Within Boltzmann equation in r²SCAN, tetragonal CrGeO4 (I4_1md) (temperature: 900) (remark: without scattering by electrons or spins) is found to have a mean lattice thermal conductivity at 900 K by the Boltzmann equation in r2SCAN of 7.89 W/(m K), a lattice thermal conductivity in its worst direction at 900 K by the Boltzmann equation in r2SCAN of 7.20 W/(m K) and a ratio of the best direction's lattice thermal conductivity to the worst's at 900 K by the Boltzmann equation in r2SCAN of 1.28.